When Ge3N4 (phase not stated) is measured, the static permittivity is 6.5 (film). When beta-Ge3N4 (P63/m) (at 15 GPa) is calculated with r²SCAN, the low-frequency dielectric constant is 10.
When HfZrSi (P63/mmc) is calculated with r²SCAN, the ab-plane electron-phonon resistivity at room temperature is 60.63 μΩ cm, the phonon-limited resistivity along the c axis at room temperature is 17.95 μΩ cm, the electron-phonon coupling strength λ is 0.198 and the electron MFP at room temperature is 10.48 nm.
We ran rVV10 on ordered AlGaTe0.5S0.5Se2 (Pm, monoclinic) (remark: doubtful: the gap is so narrow that the bands may be inverted) and found that its electron effective mass is 0.11 m_e.
When ZrIrAl (P63/mmc) is calculated with SCAN+rVV10, the atomic volume is 17 Å^3/atom.